Simulation summary

Calculations on the reaction Hf(CH3)2(Cp)* → Hf(CH3)(Cp)* + CH3* on Si-terminated HfSi(210) (axes b < c < a) with rev-vdW-DF2 (remark: this method missed its lab check) yield a forward activation barrier from the adsorbed reactant of 0.78 eV.
With optB88-vdW//rev-vdW-DF2, we obtain for cyclo[CH(SiH3)CHCHCHCH]* -> (Cp)* + SiH3* on Co/Si-terminated CoSi2(110) (remark: the same calculation in rev-vdW-DF2 missed its lab check; it probably has a faster way to split) a forward activation barrier from the adsorbed reactant of 2.18 eV and an apparent activation energy relative to the gas-phase reactant of 0.81 eV.
Calculations on CHC* → C2* + H* on the Al-terminated RuAl(100) surface with optB88-vdW//rev-vdW-DF2 (remark: the same calculation in rev-vdW-DF2 missed its lab check) yield a forward activation barrier from the adsorbed reactant of 0.64 eV.
Calculations on the surface reaction Si3H8(a) → SiH3SiH2(a) + SiH3(a) on Si-terminated MnP-structured RhSi(011) (axes b < a < c) with rev-vdW-DF2 (remark: this method missed its lab check; it probably has a faster way to split; only an estimate, as no saddle converged) yield a forward activation barrier from the adsorbed reactant of 0.75 eV and an apparent activation energy relative to the gas-phase reactant of -0.36 eV.
With rev-vdW-DF2, we obtain for the elementary step Al(N(CH3)2)F2* ⟶ AlF2* + N(CH3)2* on Al/Rh-terminated RhAl(110) (remark: this method missed its lab check) a forward activation barrier from the adsorbed reactant of 0.78 eV and an apparent activation energy relative to the gas-phase reactant of -1.63 eV.
With r2SCAN+rVV10//rev-vdW-DF2, we obtain for COH* → CO* + H* on the Al-terminated Al3Ti(110) surface (remark: the same calculation in rev-vdW-DF2 missed its lab check) a forward activation barrier from the adsorbed reactant of 0.72 eV.
With rev-vdW-DF2, we obtain for the reaction Hf(N(CH3)2)2(NH)* → Hf(N(CH3)2)2N* + H* on Hf/N-terminated HfN(100) (remark: this method missed its lab check; the program warned about an electronic state) a forward activation barrier from the adsorbed reactant of 1.32 eV.
Calculations on the reaction MoO2Cl* → MoOCl* + O* on Mo(111) with r2SCAN+rVV10//rev-vdW-DF2 (remark: the same calculation in rev-vdW-DF2 missed its lab check) yield a forward activation barrier from the adsorbed reactant of 1.08 eV.